Compound; Space group; System; Theory; Remark; Result
Si(100)(2×1)-Cl, one Cl per dimer atom, with F substituted for Cl at 6.8 nm⁻²; -; one impact of a neutral 25 eV Ar atom, incident along the surface normal, aim point 0.1 Å from the topmost Si, trajectory 0.59 Å from F (1.5 Å above the top) and 0.10 Å from a top Si, T = 0 K; r2SCAN molecular dynamics; "not checked against measurements; one trajectory, not a mean"; "post-relaxation number of broken bonds between the remaining slab atoms 2; N_new, new bonds in the slab between remaining atoms after relaxing 2"
YAG (Y₃Al₅O₁₂); Ia3̄d, #230; gold substituting for yttrium; r2SCAN with HSE06 band edges; "spin-orbit coupling matters here, and is left out; less sure for a partly filled d or f shell; the host's gap may be too narrow"; "transition level ε(0/-1) measured from the VBM 2.62 eV; transition level ε(0/-1) measured down from the CBM 3.63 eV; transition level ε(-1/-2) measured from the VBM 3.78 eV; transition level ε(-1/-2) measured down from the CBM 2.48 eV"
amorphous In-Ga-Zn-O (In:Ga:Zn = 5:1:6); -; metal with the most spin at an O vacancy (charge +1); HSE06 on r2SCAN geometries; "not checked against measurements; a learned potential made the glass; this method's Ga and In couplings were 30 to 70% too small in two measured radicals; the isotropic part lacks core polarization; such forms are almost never the stable ones; most sites may ionize in a larger cell; some sites aren't minima in HSE06; some sites have a separate and much higher structure than the next lower charge's"; "¹¹⁵In A_iso, averaged over the 11 sites where that atom is In 2939 MHz; isotropic part of the ¹¹⁵In hyperfine tensor (lowest across 11 sites where the atom concerned is In) 1511 MHz; Fermi-contact term of the ¹¹⁵In hyperfine interaction (highest value among 11 sites where that atom is In) 4762 MHz; 1σ spread of ¹¹⁵In A_iso over 11 sites where that metal is In 965 MHz; mean isotropic hyperfine coupling constant of ¹¹⁵In over the 7 sites bonded to 4 O 2463 MHz"
clean (1̄11) face of ZrO₂ in the monoclinic phase; -; Cl atom (bonded to Si) of intact adsorbed SiHCl3, adsorption density 0.75 nm⁻²; HSE06 ΔSCF on r2SCAN+rVV10 geometries; "its lab check passed, but had no case like this; at best metastable, as a reacted form is lower"; Cl 2p3/2 core ionization energy (relative to the vacuum level of the surface with no adsorbate, calibrated using one experimental peak) 204.16 eV
elementary step *N₂H₄ → 2 *NH₂ on Mo(110) in the presence of 1.7 preadsorbed C₆H₆ species per nm²; -; supercell area of 1.75 nm²; harmonic transition-state theory on rev-vdW-DF2; this method missed its lab check on clean surfaces' barriers; "log10 of the forward rate coefficient in s⁻¹ at 200 °C 11.7; log10 of the forward rate coefficient in s⁻¹ at 300 °C 12.0; log10 of the forward rate coefficient in s⁻¹ at 400 °C 12.2; log10 of the reverse rate coefficient in s⁻¹ per surface site at 300 °C, for unit coverages of the reacting species -13.5"
amorphous In-Ga-Zn oxide (In:Ga:Zn = 1:4:1); -; "O atom (neighbours Ga at 1.85 Å (which has 4 O), Ga at 1.87 Å (4 O), Ga at 1.91 Å (5 O); 2.41 Å from the defect) at an O vacancy (charge +2; the missing O was bonded to 1 In and 3 Ga; nearest metals Ga at 2.1 Å, Ga at 2.2 Å, Ga at 2.3 Å, In at 2.5 Å and Ga at 3.1 Å)"; r2SCAN; "such values missed their lab check; a learned potential made the glass; includes a lasting rearrangement of the glass"; "nuclear quadrupole coupling constant C_Q of ¹⁷O 5.70 MHz; asymmetry parameter of the nuclear quadrupole interaction 0.20"
ordered Mg₀.₁₂₅Zn₀.₈₇₅Se; F4̄3m, #216; arsenic substituting for magnesium, ordered alloy; r2SCAN with HSE06 band edges; a charge may not be stable; upper limit of the stable charge-state range 2 e
w-AlN; -; zinc substituting for aluminum neighboring sulfur substituting for nitrogen, charge 0, atom: Al with 3 N at 1.86 Å and 1 S at 2.23 Å, 2.2 Å from the defect; r2SCAN ΔSCF; such values missed their lab check, which had only other elements; "Al 2p core-level binding energy shift from the defect-free crystal 0.21 eV; initial-state contribution to the Al 2p core-level shift relative to the perfect crystal 0.31 eV; final-state term of the Al 2p CLS (referenced to the defect-free bulk) -0.10 eV"
(011̄2) FeF₃ at the fivefold site; -; reaction FeCl2* + F* + HCl(g) → FeCl3* + HF(g) at a top Fe atom (originally bonded to 5 F), 1.33 nm² supercell; ωB97M-V//r2SCAN+rVV10; "not checked against measurements; a state may be metastable"; ligand-uptake reaction energy 1.20 eV
Si substituting for Co at the B20 CoSi(001)/Ti-terminated TiN(111) coincidence interface; -; most compressed Co site substituted, 1.15 nm² of interface per antisite atom, supercell of 6:15 surface unit cells, rotated 0°, strain on TiN 1.5% and -2.4%; r2SCAN; "not checked against measurements; an idealized interface, with no sites tried inside the TiN; r2SCAN probably overstates its magnetism; the host has moments that may be an artifact; the interface was relaxed in a higher electronic state"; segregation energy from substitutional solution in the CoSi bulk (negative when the solute is bound) -0.19 eV
H₂O + TiF₃(OSi(OH)₃) → Si(OH)₄ + TiF₃(OH) (in water); -; undissociated species, c = 1 mol/L, pure H2O as implicit solvent only; ωB97M-V/C-PCM//B3LYP-D4; checked against only a few measurements; ΔG_rxn at 25 °C 0.6 kJ mol⁻¹
amorphous In-Ga-O with In:Ga = 1:2; -; "O atom (bonded to 1 In and 2 Ga; 3.06 Å from the defect) at interstitial H (charge +1; as a hydroxyl; nearest metals Ga at 2.2 Å, Ga at 2.4 Å, Ga at 2.7 Å, Ga at 2.7 Å and Ga at 2.8 Å)"; HSE06 on r2SCAN geometries; "such values missed their lab check; a learned potential made the glass; includes a lasting rearrangement of the glass"; nuclear quadrupole coupling constant C_Q of ¹⁷O 5.43 MHz
reaction Nb(CH₃)₃Cl₂(g) + SiH₃N(CH₃)₂(g) → Nb(N(CH₃)₂)(CH₃)₂Cl₂(g) + SiH₃CH₃(g) (ligand exchange); -; -; transition-state theory with Eckart tunneling on ωB97M-V//ωB97X-D3(BJ); not checked against measurements; "log₁₀[k_∞(100 °C)/(cm³ molec⁻¹ s⁻¹)] -30.0; log₁₀[k_∞(200 °C)/(cm³ molec⁻¹ s⁻¹)] -27.3; log₁₀[k_∞(300 °C)/(cm³ molec⁻¹ s⁻¹)] -25.5; log₁₀[k_∞(400 °C)/(cm³ molec⁻¹ s⁻¹)] -24.2"
layer of P atoms on the Al/Cu-terminated (001) facet of η2-CuAl (lattice axes ordered b < c < a); -; supercell area of 1.23 nm²; rev-vdW-DF2; "not checked against measurements; the surface itself rearranges; lies above a mixture of thinner and denser layers in rev-vdW-DF2"; "average formation energy per adsorbate with respect to PH₃ and H₂ gases, 7.3 adsorbates/nm² -0.76 eV; average formation energy per adsorbate with respect to PH₃ and H₂ gases, 8.1 adsorbates/nm² -0.67 eV"
amorphous In-Zn-O with In:Zn = 1:5; -; O atom (bonded to 4 Zn at 1.87 to 2.19 Å), pristine, quenched model 6; r2SCAN with semicore states; "such values missed their lab check; a learned potential made the glass"; nuclear quadrupole coupling constant C_Q of ¹⁷O 3.11 MHz
wurtzite GaN; -; manganese substituting for gallium neighboring arsenic substituting for nitrogen, charge 0, spin 2, about C3v symmetry, nucleus: N with 4 Ga at 1.99 to 2.01 Å, 2.54 Å from the atom with the most spin; r2SCAN on HSE06 geometries; -; "e²Qq/h (¹⁴N) 0.54 MHz; integrated spin magnetization in the atom's Voronoi volume 0.019 electrons"